Computed values

the gas-phase reaction Cu(NMe2) → Cu + NMe2 by CCSD(T)//PBE0-D3(BJ) (remark: not checked against measurements; the program warned about an electronic state) => enthalpy of bond dissociation at 298 K 206.6 kJ mol⁻¹